Computed values

When Mg23Y6 in Fm-3m is calculated with BEEF-vdW, the computed band-gap energy is 0.00 eV.
We ran HSE on Ca2MgHg3O6 in P63/mcm and found that its computed minimum vertical gap between the valence and conduction bands is 3.77 eV.